Simulation summary

B19 MoRh by linear response in r2SCAN -> electron-phonon mass enhancement parameter λ 0.63
Ti2Si [I4/mcm] by linear response in r2SCAN -> electron-phonon mass enhancement parameter λ 0.23